DFT results

* low-density amorphous InGaZnO4 (5.24 g/cm³), O atom (bonded to 1 In, 1 Ga and 2 Zn; to 2 In and 2 Zn without the defect; 2.39 Å from the defect) at an O vacancy (charge 0; the missing O was bonded to 2 Ga and 1 Zn; nearest metals Zn at 1.5 Å, Ga at 1.5 Å, Ga at 2.6 Å, In at 3.3 Å and In at 3.8 Å): r²SCAN (remark: such values missed their lab check; a learned potential made the glass; includes a lasting rearrangement of the glass; the sign means little, as η is near 1) quadrupole coupling C_Q of ¹⁷O 2.24 MHz, field-gradient asymmetry η 0.93